Computed values

crystal  symmetry  method  result
SrCdNBr  #166  PET-MAD-S 1.6+D3(BJ) (machine-learned potential)  elastic tensor component C44 19.34 GPa; Voigt-Reuss-Hill Poisson ratio ν_VRH 0.310; longitudinal sound velocity v_l (polycrystalline) 4.180 km s⁻¹; aggregate shear-wave velocity V_S 2.195 km s⁻¹; Debye temperature (elastic) 266.0 K
TlCdInI6  #149  MACE-MPA-0 (machine-learned potential)  elastic tensor component C44 3.63 GPa; highest Γ-point phonon frequency of the simulation cell 124.8 cm^-1; Voigt-Reuss-Hill Poisson ratio ν_VRH 0.359; longitudinal sound velocity v_l (polycrystalline) 1.679 km s⁻¹; aggregate shear-wave velocity V_S 0.787 km s⁻¹; Debye temperature (elastic) 74.11 K